ωB97M-V//r²SCAN+rVV10 predicts that AsH3 on the silanol-free α-quartz SiO2(0001) surface terminated by Si–O–Si bridges (coverage 0.70 per nm², intact) (remark: not checked against measurements) has a binding energy to the surface (negative if bound) of -0.19 eV.
one-shot HSE06 on r²SCAN+rVV10 orbitals and geometries gives a Pca2_1 HfO2 (111) slab in vacuum (5 cation layers) (polar axis c, 1×2 cell, with 3 × (OH⁻ added on the positive face and H⁺ added on the negative face) per 90 Å² cell) (remark: not checked against measurements; sensitive to the arrangement of H; the k-mesh can miss a band edge) an E_vac − E_CBM(bulk) at the positive polar face of 1.16 eV and an EA (bulk band edge, negative polar face) of 0.31 eV.
transition-state theory on rev-vdW-DF2//r²SCAN+rVV10 predicts that the reaction Ru(EtCp)2 → Ru(EtCp)* + EtCp* (Ru(EtCp)2 = bis(ethylcyclopentadienyl)ruthenium) on a-InGaZnO4 (6.9 OH/nm²) (1.16 nm² cell, gas at 10 Pa) (remark: this method missed its lab check on sticking probabilities; crowded by its periodic images; one patch of a glass that a learned potential made; the saddle covers only part of the step; the slab has a lower form; with estimated vibrations) has a common logarithm of the forward reaction rate coefficient (per second, from the adsorbed state) at 250 °C of -9.6.
rev-vdW-DF2 predicts that adsorbed Si2 on Ru(0001) (remark: an adsorbate's atoms are at most weakly bonded to each other) has a q_Bader(ads) of 0.76 e, a ΔΦ_ads at an area of 1.02 nm² per adsorbate of -0.10 eV and a wavenumber of the stiffest harmonic adsorbate mode of 305 1/cm.
rev-vdW-DF2//r²SCAN+rVV10 gives the reaction TiBr4 → TiBr3* + Br* (opening one of the surface's Si-Si bonds) on H-capped silicon (100)-(2×1) surface, one H on each atom of the dimers (1.18 nm² cell) (remark: not checked against measurements) a reaction energy from the separated reactants to the adsorbed products of 0.46 eV.